Calculated properties

RhRu2 (P-6m2) by HSEsol → density of states within about 0.2 eV of the Fermi energy 0.673 states/eV per atom
Cu2O2ScSe2Y (P4mm) by DFT (PBEsol) (remark: doubtful) → static dielectric constant 26.5
Hg2Se4TeZn3 (R3m), biaxial ε_∥ = -0.5%, (0001) plane by r2SCAN meta-GGA → out-of-plane strain normal to (0001) 0.366 %
Nb7Ta (P4/mmm), lattice fixed to that of TaW7 by HSE06 hybrid DFT → density of states within about 0.2 eV of the Fermi energy 1.054 states/eV per atom
Ti2GaC (R3m) by MACE-MPA-0 (machine-learned potential) → cell volume per atom 13.7 Å³ per atom
HgLaOP (P4/nmm) by MACE-MPA-0 (machine-learned potential) (remark: without LO-TO splitting) → highest-frequency Γ mode without LO–TO splitting 395 1/cm
AgCl6IrRb2 (I4/m) by r2SCAN meta-GGA (remark: doubtful) → harmonic mean of the directional hole effective masses 2.437 mₑ
Au2HgSnTe4 (I-42m) by DFT (PBEsol) (remark: without LO-TO splitting) → highest-frequency Γ mode without LO–TO splitting 169 1/cm
Al5GaN6 (P31m) by DFT-LDA → calculated E_g (direct) 3.883 eV
AlCs2F6Rb (R-3), lattice fixed to that of Cs2RbRhF6 by HSE06 hybrid DFT → calculated band gap E_g 8.53 eV
CSi (P42/mnm), biaxial ε_∥ = -1.6%, (001) plane by HSE06 hybrid DFT → calculated band gap E_g 3.02 eV [experiment: unstrained CSi (3C): band gap = 2.3 eV (indirect; same value listed for 0 K and room temperature)]
GdMoN3 (Cmcm) by DFT (PBEsol) → E_form -0.97 eV/atom